Computed values

In5GaSe3S3 (P3m1, no. 156), +2.25% biaxial strain in the (0001) plane by DFT (LDA) → energy relative to the unstrained structure 7.422 meV per atom, mean biaxial stress (tension positive) 1.966 GPa